## amorphous Si3N4 with 4.3 NH2 and 4.3 NH per nm², reaction NH2* + Si(OH)(OtBu)3 → C12H27O4Si* + NH3 (Si(OH)(OtBu)3 = tris(tert-butoxy)(hydroxy)silane), 1.16 nm² cell
r²SCAN+rVV10 results
remark: crowded by its periodic images; one patch of a glass that a learned potential made; the slab has a lower form
dTS(H–N) of the bond formed in the reaction: 1.02 angstrom
dTS(Si–O) of the bond formed in the reaction: 2.24 angstrom
O–H separation at the saddle point for the bond that breaks: 1.91 angstrom
lower bound for the imaginary normal-mode frequency of the first-order saddle point: 107 cm⁻¹

## PhSH adsorbed on Si(100)-(2×1), with one Cl on each dimer atom, coverage 0.85 per nm², intact
ωB97M-V//r²SCAN+rVV10 results
remark: not checked against measurements
adsorption energy (negative if bound): -0.42 eV

## RhCl(PF3)2 on the (211) surface of rhodium
rev-vdW-DF2 results
remark: a bond is so stretched that an adsorbate may be little more than its pieces; some starts fell apart, so it may be short-lived
change in zero-point energy upon adsorption: -0.03 eV
net charge of the adsorbed species by Bader analysis: -0.46 e
ΔΦ_ads at an area of 1.78 nm² per adsorbate: 0.33 eV
highest adsorbate normal-mode frequency (harmonic approximation): 831 cm⁻¹

## amorphous MoO3 with 4.1 OH per nm² (a model of molybdenum's native oxide) versus amorphous SiO2 with 4.1 OH per nm², initial uptake of bis(2,4-dimethylpentadienyl)ruthenium with no inhibitor, precursor at 10 Pa
transition-state theory on HSE06-D3(BJ)//r²SCAN+rVV10 (no better than guessing on published processes) results
remark: r2SCAN+rVV10 missed its lab check on sticking probabilities; first steps on ideal surfaces, not a film's selectivity; one patch of a glass that a learned potential made; the limits are for a further step that takes 1 s or no time; the slab has a lower form; this approach missed its lab check on selectivity; uptake on SiO2 is rough; uptake on oxidised Mo is rough
lower end of the estimated range of log10 of the oxidised Mo versus SiO2 uptake-rate ratio at 150 °C: -14.1
upper limit of lg(R_Mo,ox/R_SiO2) at T = 150 °C: -5.1

## NiW2P3 in C2/m, No. 12, r2SCAN-optimized geometry with lattice parameters b < c < a
DFT (r2SCAN) results
ρλ product (constant mean free path, from the direction-averaged conductivity): 22.0 ×10⁻¹⁶ Ω m²

## F-43m GaAs containing 6.9×10²⁰ cm⁻³ of Be_Ga defects (3.12% of Ga sites), periodic dopants in charge state q = 0, undoped lattice parameters from r2SCAN, w/o SOC
LAK on r²SCAN geometries results
remark: not checked against measurements
dopant-induced VB edge shift (host-core reference): 0.053 eV
spectral weight retained by the valence band edge: 99 %
Be character at the top of the valence band: 0.6 %
EC(doped) − EC(undoped) with the host cores aligned: 0.067 eV
CBM spectral weight: 97 %
proportion of the CBM wavefunction residing on Be: 0.4 %

## amorphous-phase InGaZnO4, In atom (bonded to 6 O; 3.61 Å from the defect) at an O vacancy (charge +2; the missing O was bonded to 3 In and 1 Ga; nearest metals In at 2.1 Å, Ga at 2.3 Å, In at 2.5 Å, In at 3.0 Å and Ga at 3.3 Å)
LAK on r²SCAN geometries results
remark: such values missed their lab check, which had only other elements; a learned potential made the glass; includes a lasting rearrangement of the glass
nuclear quadrupole interaction constant C_Q(¹¹⁵In): 196 MHz

## Ni adatom on a freestanding h-BN monolayer
r²SCAN+rVV10 with spin–orbit coupling results
remark: such values missed their lab check
donor level (+1/0) above Ev: 0.95 eV
(+1/0) charge transition level relative to the vacuum level: -5.09 eV
acceptor level (0/-1) above Ev: 4.11 eV
(0/-1) charge transition level relative to the vacuum level: -1.93 eV